Computed values

When MoO2Cl2 adsorbed on a full inhibitor layer of hexanethiol (bound by HexSH → C6H13S* + ½ H2; 5.6 per nm²) on clean TiN (100) facet (A = 1.78 nm² per cell) is calculated with optB88-vdW//r2SCAN+rVV10 (remark: not checked against measurements; its electronic state is in doubt), the molecular adsorption energy, E(surface + molecule) − E(surface) − E(molecule) is -0.44 eV.
We ran rev-vdW-DF2//r2SCAN+rVV10 on tetrakis(dimethylamido)hafnium adsorbed on a full inhibitor layer of methanethiol (bound by MeSH → CH3S* + ½ H2; 6.1 per nm²) on pristine Cu(111) (A = 1.48 nm² per cell) (remark: not checked against measurements) and found that its molecular adsorption energy, E(surface + molecule) − E(surface) − E(molecule) is -0.59 eV.
We ran optB88-vdW//r2SCAN+rVV10 on RuO4 adsorbed on a full inhibitor layer of hexanethiol (bound by HexSH → C6H13S* + ½ H2; 5.7 per nm²), less one molecule per cell, on pristine Ru(0001) (A = 1.57 nm² per cell) (remark: not checked against measurements) and found that its molecular adsorption energy, E(surface + molecule) − E(surface) − E(molecule) is -3.74 eV.
When aniline adsorbed on β-Si3N4(0001) with 6.0 OH and 6.0 NH per nm² (1.50 nm² cell) is calculated with r2SCAN+rVV10 (remark: not checked against measurements; the slab has a lower form), the molecular adsorption energy, E(surface + molecule) − E(surface) − E(molecule) is -0.78 eV.
We ran rev-vdW-DF2//r2SCAN+rVV10 on WCl5 adsorbed on a full inhibitor layer of acetic acid (bound by AcOH + OH* → C2H3O2* + H2O; 3.4 per nm²) on a-SiO2 (4.1 OH/nm²) (A = 1.45 nm² per cell) (remark: not checked against measurements; one patch of a glass that a learned potential made; the slab has a lower form) and found that its molecular adsorption energy, E(surface + molecule) − E(surface) − E(molecule) is -1.08 eV.
We ran RPBE//r2SCAN+rVV10 on butanal adsorbed on bare Mo(110) (1.12 nm² cell) (remark: not checked against measurements) and found that its molecular adsorption energy, E(surface + molecule) − E(surface) − E(molecule) is -1.01 eV.
When Mo(CO)6 adsorbed on a full inhibitor layer of benzenethiol (bound by PhSH + OH* → C6H5S* + H2O; 2.7 per nm²), less one molecule per cell, on a-Al2O3 (7.2 OH/nm²) (A = 1.11 nm² per cell) is calculated with r2SCAN+rVV10 (remark: not checked against measurements; a better pose may have been missed; one patch of a glass that a learned potential made; the slab has a lower form), the molecular adsorption energy, E(surface + molecule) − E(surface) − E(molecule) is -0.71 eV.
When MoO2Cl2 adsorbed on a full inhibitor layer of butanethiol (bound by BuSH → C4H9S* + ½ H2; 6.1 per nm²) on pristine Co(0001) (A = 1.47 nm² per cell) is calculated with rev-vdW-DF2//r2SCAN+rVV10 (remark: not checked against measurements), the molecular adsorption energy, E(surface + molecule) − E(surface) − E(molecule) is -0.45 eV.